Simulation summary

Task: estimate the r2SCAN+D3(BJ) result for Sn₄SeSO₆ in #160.
Answer: excess enthalpy over a mechanical mixture of R$\bar{3}$m Sn$_2$SO$_3$ and R$\bar{3}$m Sn$_2$SeO$_3$ 1.261 meV/atom